- Ga3As2Sb (P3m1): DFT-PBEsol lattice constant a 4.102 Å, c lattice constant 20.28 Å, calculated density 5.403 g/cm³, mean NN distance 2.495 Å
- BaAuInAs2 (P3m1), -1.5% axial strain in the [0001] direction: DFT-PBEsol lattice constant a 4.463 Å, c lattice constant 7.774 Å, calculated density 7.417 g/cm³, mean NN distance 2.767 Å, shortest As–neighbor distance in the first coordination shell 2.578 Å, d_max from As to its first coordination shell 2.764 Å
- AgAu3O2 (R-3m), (0001) in-plane biaxial strain of -0.75%: DFT-PBEsol lattice constant a 5.951 Å, c lattice constant 10.09 Å, calculated density 11.76 g/cm³, mean NN distance 2.070 Å, shortest Ag–neighbor distance in the first coordination shell 2.291 Å, d_max from Ag to its first coordination shell 2.291 Å
- RuCoSi2 (P4/mmm), pressure: 6 GPa: DFT-PBEsol lattice constant a 2.853 Å, c lattice constant 5.485 Å, calculated density 8.037 g/cm³, mean NN distance 2.415 Å, shortest Ru–neighbor distance in the first coordination shell 2.492 Å, d_max from Ru to its first coordination shell 2.853 Å
- PrCr4Ge2 (P42/mnm): DFT-PBE lattice constant a 7.398 Å, c lattice constant 4.140 Å
- Sc2In2AlN5 (R3m), (0001) in-plane biaxial strain of -0.8%: DFT-PBEsol lattice constant a 3.138 Å, c lattice constant 38.82 Å, calculated density 6.268 g/cm³, mean NN distance 2.205 Å, shortest Sc–neighbor distance in the first coordination shell 2.207 Å, d_max from Sc to its first coordination shell 2.233 Å
- Cs3RbCl4 (Cmmm), +2% axial strain in the [010] direction: DFT-PBE lattice constant a 8.278 Å, unit-cell parameter b 16.93 Å, c lattice constant 4.136 Å, calculated density 3.588 g/cm³, mean NN distance 3.575 Å, shortest Cl–neighbor distance in the first coordination shell 3.556 Å
- TaNi4As2 (P42/mnm): DFT-PBE lattice constant a 6.976 Å, c lattice constant 3.722 Å